Simulation summary

β-Ga2O3 [C2/m], Ca on Ga's site next to a vacancy of Ga, on the Ga site with 4 O neighbours at a mean 1.84 Å and the Ga site with 6 O neighbours at a mean 2.00 Å, net spin 1 μB at charge +1 and 2 μB at charge 0 by DFT-HSE06 (remark: the same atoms are lower as another defect; the spin is unsure; may be a broken-symmetry spin state; the carrier's state changes on the way, so the curve is extrapolated; such barriers missed their lab check, and real ones can be far lower) → Marcus electron-capture barrier, q = +1 0.71 eV
the reaction cyclo[CH2CH2CH2CH2CH]* → cyclo[CH2CH2CH2CHCH]* + H* on Mo/Si-terminated tetragonal MoSi2(110) by harmonic transition-state theory on rev-vdW-DF2 (remark: this method missed its lab check on barriers; only an estimate, as no saddle converged) → log10 kf(200 °C) in s⁻¹ 8.4, log10 kf(300 °C) in s⁻¹ 9.2, log10 kf(400 °C) in s⁻¹ 9.8, log10 of the site-normalized backward rate constant in s⁻¹ at unit coverages, 300 °C 7.9
Zn_6 adsorbed on F-covered α-cristobalite SiO₂(101) (4.9 F/nm²), unreacted with the surface by r²SCAN+rVV10 (remark: this method missed its lab check; a larger cell may hold a lower, longer shape; the flat form isn't level) → total energy difference, heaped or upright configuration minus flat-lying configuration -0.38 eV
In diffusion in bulk fcc Rh by DFT-PBEsol (remark: the same calculation in r2SCAN missed its lab check) → substitutional indium energy relative to the most stable indium state there 0.00 eV, relative stability of the In_Rh–V_Rh pair (energy above the most stable In state there) 1.74 eV
Al₇BN₈ [Cm], point defect Taᵢ, alloy with an ordered atomic arrangement by DD-RSH-CAM (remark: the guest may have taken a host atom's site) → nearest-neighbor Ta-N distance (charge state +3) 1.96 angstrom, nearest-neighbor Ta-N distance (charge state +2) 2.05 angstrom
stibnite Sb2S3 [Pnma], Cd on Sb's site, on the 4c site with 6 S neighbours at a mean 2.84 Å, with the pure elements as reservoirs by r²SCAN+rVV10 with HSE06 band edges (remark: not checked against measurements) → midgap formation energy -0.46 eV, energetically most favorable charge state, Fermi level halfway between VBM and CBM -1 e
amorphous In-Ga-Zn oxide (In:Ga:Zn = 1:3:6), O atom (bonded to 2 Ga and 2 Zn; 3.52 Å from the defect) at an O vacancy holding two H (charge +2; as one H on metal and a hydroxyl; the missing O was bonded to 1 Ga and 3 Zn; nearest metals Ga at 1.6 Å, Zn at 2.1 Å, Zn at 2.1 Å, Zn at 2.6 Å and In at 3.4 Å) by LAK on r²SCAN geometries (remark: such values missed their lab check; a learned potential made the glass) → C_Q(¹⁷O) -2.17 MHz
CH3O adsorbed on Ir(211) precovered with 1.6 acac per nm², 1.82 nm² cell, acac: acetylacetonate by RPBE//rev-vdW-DF2 (remark: the same calculation in rev-vdW-DF2 missed its lab check on clean surfaces; the layer has a lower arrangement that the search missed; the search may have missed a lower arrangement of the layer) → energy of formation from CH₄(g), H₂O(g) and H₂(g) 1.11 eV